Calculations on rhenium diffusion via vacancies in TiRu (Pm-3m) (on the Ti sublattice, in a pair with one Ti vacancy) with DFT-r2SCAN yield a Bader charge of Re (in the lowest state) of -0.02 e, a magnetic moment of Re (in the lowest state) of 0 μB, a relaxation volume (in the lowest state) of -7.1 Å³, a shortest Re-Ru distance (in the lowest state) of 2.59 Å and a shortest Re-Ti distance (in the lowest state) of 3.05 Å.

Calculations on diffusion of interstitial rhenium in zirconium disilicide (ZrSi2) (Cmcm) (lattice parameters ordered b > a > c) with DFT-r2SCAN yield a Bader charge of Re (in the lowest state) of -1.79 e, a magnetic moment of Re (in the lowest state) of 0 μB, a relaxation volume (in the lowest state) of 21.3 Å³, a shortest Re-Si distance (in the lowest state) of 2.32 Å and a shortest Re-Zr distance (in the lowest state) of 2.92 Å.